DFT results

MACE-MPA-0 (machine-learned potential) predicts that NbW₂Ge₂Si₄ (110) [I4mm] (9.2 Å film) has a surface formation energy of 1.6 J m⁻².